tetragonal Mn2RuSi (space group #119) | DFT-r2SCAN | maximum local magnetic moment 3.38 μ_B | spontaneous magnetization 0.00 T | modulus of the electron spin polarization P(E_F) 81 % | energy change from FM to the most stable non-FM ordering -239 meV per magnetic atom
cubic MnOsTi2 (space group #225) | DFT-r2SCAN | mass per unit volume 10.02 g/cm3 | ΔE vs. competing phases -2 meV atom⁻¹ | cohesive energy 5.65 eV atom⁻¹ | total DOS at the Fermi energy 0.63 per eV per atom